First-principles data

We ran LDA on S substituting for O (next to 2 Ti) in BaTiO3 in Amm2 (1 in 24) (remark: doubtful: it includes the strain energy of another functional's geometry) and found that its ΔE_sub is 4.65 eV.
We ran PBEsol on Se substituting for Te (site 2 of 2) in Cu2CdSnSTe3 in Cm (1 in 12) and found that its ΔE_sub is -0.34 eV.
We ran SG4 on a Cd-for-Zn substitution in tetragonal K2NaZnF6 in I4/m, No. 87 (1 in 4) (remark: doubtful: it includes the strain energy of another functional's geometry) and found that its ΔE_sub is 0.98 eV.
We ran PET-OMAD-S (machine-learned potential) on a Sn-for-Zr substitution (next to 2 C and 4 N) in tetragonal HfZrCN in P4mm, No. 99 (1 in 12) and found that its ΔE_sub is 5.79 eV.
When an As-for-Se substitution in tetragonal HgZnSe2 in P-4m2, No. 115 (1 in 16) is calculated with r2SCAN+D4 (remark: doubtful: it includes the strain energy of another functional's geometry), the ΔE_sub is 1.61 eV.
We ran r2SCAN on a W-for-Pd substitution in C11b Ti2Pd (1 in 9) (remark: doubtful) and found that its ΔE_sub is 1.55 eV.
When an As-for-Te substitution in rhombohedral AgInSeTe in R3m, No. 160 (1 in 7) is calculated with MACE-MPA-0 (machine-learned potential), the ΔE_sub is 0.66 eV.
We ran MACE-MPA-0 (machine-learned potential) on La substituting for Sr in LiSrP in P-6m2 (1 in 8) and found that its ΔE_sub is -0.35 eV.
When an Ag-for-Pb substitution (site 4 of 4) in orthorhombic Pb4SnS3Se2 in Imm2, No. 44 (1 in 12) is calculated with PET-OMat-S (machine-learned potential), the ΔE_sub is 1.13 eV.
We ran TM on a S-for-Se substitution in tetragonal GaPSe4 in P-42c, No. 112 (1 in 32) (remark: doubtful: it includes the strain energy of another functional's geometry) and found that its ΔE_sub is -0.27 eV.
When an In-for-Sc substitution in tetragonal ScCoBN in P4/nmm, No. 129 (1 in 8) is calculated with PBEsol, the ΔE_sub is 5.03 eV.
When a Pb-for-Sb substitution in cubic Nb3Sb2Te5 in I-43m, No. 217 (1 in 8) is calculated with r2SCAN, the ΔE_sub is 0.99 eV.
We ran r2SCAN+rVV10 on a Mg-for-In substitution in orthorhombic ZrZnInAl in Pmmm, No. 47 (1 in 8) (remark: doubtful) and found that its ΔE_sub is 0.10 eV.
We ran r2SCAN+D3(BJ)-ATM+SOC on a Li-for-Ag substitution (14-fold site) in tetragonal La4PdAg3 in P4/mmm, No. 123 (1 in 12) (remark: doubtful: it includes the strain energy of another functional's geometry) and found that its ΔE_sub is 0.57 eV.
We ran OFR2 on a S-for-O substitution (site 1 of 4) in orthorhombic Sc2PbZrO6 in Pmn21, No. 31 (1 in 24) (remark: doubtful: it includes the strain energy of another functional's geometry) and found that its ΔE_sub is 3.48 eV.
We ran HSE06 on a Hg-for-Zn substitution in trigonal Ba3Au2Zn2P4 in P-3m1, No. 164 (1 in 8) (remark: doubtful: it includes the strain energy of another functional's geometry) and found that its ΔE_sub is 0.65 eV.
When a Mo-for-Al substitution (site 2 of 2) in D022 TiAl3 in I4/mmm, No. 139 (1 in 27) is calculated with r2SCAN, the ΔE_sub is 1.35 eV.
When Zn substituting for Pb in rock-salt PbTe in Fm-3m (1 in 16) is calculated with MACE-MPA-0 (machine-learned potential), the ΔE_sub is 0.59 eV.
When a Nb-for-In substitution in wurtzite InN in P63mc, No. 186 (1 in 18) is calculated with LDA (remark: doubtful: it includes the strain energy of another functional's geometry), the ΔE_sub is -1.41 eV.
We ran HSE06 on a Bi-for-Te substitution (site 4 of 4) in trigonal Zn2SeTe in P3m1, No. 156 (1 in 12) (remark: doubtful: it includes the strain energy of another functional's geometry) and found that its ΔE_sub is 2.23 eV.
We ran HSE06+D3(BJ) on a Se-for-S substitution in CdI2-type SiS2 (1 in 36) (remark: doubtful: it includes the strain energy of another functional's geometry) and found that its ΔE_sub is 0.62 eV.
We ran PBEsol on a Hg-for-Ga substitution in rhombohedral CuGaSn2O6 in R3, No. 146 (1 in 4) and found that its ΔE_sub is 3.46 eV.
We ran r2SCAN on a substitutional Mo impurity in cubic Rh in Fm-3m, No. 225 (1 in 27) and found that its ΔE_sub is -1.28 eV.
We ran r2SCAN+rVV10+SOC on a W-for-As substitution in orthorhombic Cu3AsS2Se2 in Fmm2, No. 42 (1 in 4) (remark: doubtful: it includes the strain energy of another functional's geometry) and found that its ΔE_sub is -0.48 eV.
We ran vdW-DF-cx on a Co-for-Ni substitution in tetragonal NbNi2Si2 in I4/mmm, No. 139 (1 in 10) (remark: doubtful: it includes the strain energy of another functional's geometry) and found that its ΔE_sub is 0.17 eV.
We ran PBEsol on Fe substituting for Si in Mn3Si in Fm-3m (1 in 8) (remark: doubtful) and found that its ΔE_sub is 2.23 eV.
We ran r2SCAN on a N-for-P substitution in monoclinic In5P2As3 in C2, No. 5 (1 in 6) and found that its ΔE_sub is 1.35 eV.
When Hf substituting for Ta in Mn2Ta2O7 in C2/m (1 in 6) is calculated with r2SCAN+rVV10 (remark: not the ground state), the ΔE_sub is -0.57 eV.
We ran LDA on a P-for-Bi substitution in tetragonal Ga2SbBi in P-4m2, No. 115 (1 in 8) (remark: doubtful: it includes the strain energy of another functional's geometry) and found that its ΔE_sub is -0.57 eV.
When an Ag-for-Bi substitution in tetragonal scheelite BiVO4 (1 in 4) is calculated with PBEsol, the ΔE_sub is 5.06 eV.
When a Sc-for-Ca substitution in orthorhombic CaCu2O3 in Pmmn, No. 59 (1 in 8) is calculated with PBEsol (remark: doubtful), the ΔE_sub is -1.74 eV.
When Sn substituting for Si (3-fold site) in ScRhNiSi3 in C2/m (1 in 24) is calculated with r2SCAN, the ΔE_sub is 0.91 eV.